{"compound": "Ba4 C1 F22 N2 Ti4", "space_group": "#2", "method": "r2SCANh", "calculated min. direct gap [eV]": 3.60, "calculated E_g (with SOC) [eV]": 3.59, "ρ_calc [g/cm³]": 4.21, "energy above the lowest-energy combination of other phases [meV per atom]": 30}
{"compound": "O4 Tb1 V1", "space_group": "#141", "method": "hybrid DFT (HSE06)", "remark": "4f levels left out", "calculated min. direct gap [eV]": 4.49, "calculated E_g (with SOC) [eV]": 4.49}
{"compound": "SrBi2O4", "space_group": "C2/m", "method": "hybrid DFT (HSE06)", "calculated min. direct gap [eV]": 4.11, "ρ_calc [g/cm³]": 6.69, "energy above the lowest-energy combination of other phases [meV per atom]": -31, "experiment": "density 7.392 g/cm³ (from XRD lattice parameters)"}
{"compound": "Cl1 Tl1", "space_group": "#65", "method": "DFT (r2SCAN)", "calculated min. direct gap [eV]": 2.64, "experiment": "Cl1 Tl1 (CsCl structure, Pm-3m): smallest direct gap 3.41 eV (4.2 K, X6+ to X6-)"}
{"compound": "Co1 O4 Ta1", "space_group": "#14", "method": "hybrid DFT (HSE06)", "calculated min. direct gap [eV]": 3.57}
{"compound": "Al1 Au1 O2", "space_group": "#33", "method": "hybrid DFT (HSE06)", "calculated min. direct gap [eV]": 3.06, "calculated E_g (with SOC) [eV]": 2.78}
{"compound": "Rb1 S2 Sc1", "space_group": "#194", "method": "hybrid DFT (HSE06)", "calculated min. direct gap [eV]": 3.75}
{"compound": "As2 Hg2 P1 Sb1", "space_group": "#4", "method": "hybrid DFT (HSE06)", "calculated min. direct gap [eV]": 0.75}
{"compound": "Au3 O6 Sc1", "space_group": "#2", "method": "hybrid DFT (HSE06)", "calculated min. direct gap [eV]": 2.57}
{"compound": "F6 Si1 Tl2", "space_group": "#164", "method": "hybrid DFT (HSE06)", "calculated min. direct gap [eV]": 6.32, "calculated E_g (with SOC) [eV]": 5.99}
{"compound": "B8 Pt3 S14", "space_group": "#147", "method": "hybrid DFT (HSE06)", "calculated min. direct gap [eV]": 1.95, "calculated E_g (with SOC) [eV]": 1.88}
{"compound": "Br1 In1 O3 Se1", "space_group": "#62", "method": "DFT (r2SCAN)", "calculated min. direct gap [eV]": 2.95}
{"compound": "F12 Ge1 S2", "space_group": "#58", "method": "hybrid DFT (HSE06)", "calculated min. direct gap [eV]": 7.01}
{"compound": "MgIn2Ga2O7", "space_group": "P63mc", "method": "hybrid DFT (HSE06)", "calculated min. direct gap [eV]": 3.62, "calculated E_g (with SOC) [eV]": 3.46}
{"compound": "CuTa3O8", "space_group": "P-1", "method": "hybrid DFT (HSE06)", "calculated min. direct gap [eV]": 2.11}
{"compound": "Al3 O12 V2 Y3", "space_group": "#230", "method": "hybrid DFT (HSE06)", "calculated min. direct gap [eV]": 3.19, "calculated E_g (with SOC) [eV]": 3.19}